Computed values

compound & case & theory & remark & Bader charge of the reacting Co atom at the transition state [e] & Bader charge of the reacting H atom at the transition state [e] \\
\hline
α-cristobalite SiO2(101) with 4.9 single silanols per nm² & reaction O-Co(iPr-amd)* + NH3 → O-Co(NH2)* + HiPr-amd (co-reactant's ligand exchange; following O-H* + Co(iPr-amd)2 → O-Co(iPr-amd)* + HiPr-amd; the grafted Co is bonded to one O and one OH of the surface; iPr-amd = N,N'-diisopropylacetamidinato), 1.63 nm² cell & r2SCAN+rVV10 & the reference surface isn't in its lowest form; the reference surface relaxed to a lower form & 1.28 & 0.52 \\